First-principles data

Within ωB97M-V/SMD//B3LYP-D4 with no outer waters, [Sn(CH2N5)(OH)(H2O)2]⁰(aq) (distorted seesaw, singlet, ligand bound by 1 ring N; ligand, in any protonation state: 5-aminotetrazolate) is found to have a Wiberg bond order from Sn to the ligand's ring N of 0.47, a Wiberg bond order from Sn to hydroxide of 0.64, a lowest Wiberg bond order from Sn to water of 0.20 and a highest Wiberg bond order from Sn to water of 0.21.